Calculated properties

Ti3Mo2Si3 [Amm2] was studied in r2SCAN meta-GGA, where its states at the Fermi level equals 0.59 per eV per atom.
Pd2ZnIn4 [R-3m] was studied in r2SCAN meta-GGA, where its states at the Fermi level equals 0.39 per eV per atom.
orthorhombic Ga2Pd8Ge [Immm] was studied in r2SCAN meta-GGA, where its states at the Fermi level equals 0.37 per eV per atom.
Within r2SCAN meta-GGA, Ti8PdZn3 [P4/mmm] is found to have a states at the Fermi level of 0.78 per eV per atom.
Within r2SCAN+rVV10, monoclinic Y4SiAsTe2 [P2/m] is found to have a states at the Fermi level of 0.27 per eV per atom.
monoclinic Sn3NiCa3 [C2/m] was studied in r2SCAN meta-GGA, where its states at the Fermi level equals 0.36 per eV per atom.
Within r2SCAN meta-GGA, tetragonal SnPtNb2 [P4/mmm] is found to have a states at the Fermi level of 0.67 per eV per atom.
Ca2MgZn3Ga4 [P-4m2] was studied in r2SCAN meta-GGA, where its states at the Fermi level equals 0.40 per eV per atom.
Within r2SCAN meta-GGA, orthorhombic Al3HfSc2 [Imma] is found to have a states at the Fermi level of 0.66 per eV per atom.
MgFe2Pt9 [P4/mmm] was studied in r2SCAN meta-GGA, where its states at the Fermi level equals 0.71 per eV per atom.
Within r2SCAN meta-GGA, cubic Mn21Mo2C6 [Fm-3m] is found to have a states at the Fermi level of 0.42 per eV per atom.
Within r2SCAN meta-GGA, MgNi6Ga5 [Cmmm] is found to have a states at the Fermi level of 0.43 per eV per atom.